compound  space group  system  theory  calculated band gap [eV]
tetragonal CoPt4Ni  P4/mmm, #123  uniaxially strained by +2.25% along [100]  HISS  0.00
orthorhombic LiAsCO  Cmcm, #63  -  HSE06+D3(BJ)  2.44
tetragonal TaZnAl2  P4/mmm, #123  -  r2SCAN  0.00
CsYIn2I6  R3  -  optB86b-vdW  2.08
rhombohedral Na2SrGeBr6  R3, #146  -  TPSSh  4.42
orthorhombic Mg2ZnO3  Pmmm, #47  -  r2SCAN  3.13
triclinic AgGaCl3Br  P1, #1  uniaxially strained by -2% along [100]  PBEsol  2.98
double perovskite MgLa2GeO6  -  -  HSE06  6.20
Cd2Mg3S2Te3  R3m  -1% biaxial strain in the (0001) plane  HISS  1.79
MgTi5Al2  Cmmm  -  r2SCAN  0.00
cubic LiAg3ZrSe4  P-43m, #215  -  DD-r2SCANH  2.70
trigonal CdZnTe2  P3m1, #156  -  HISS  2.00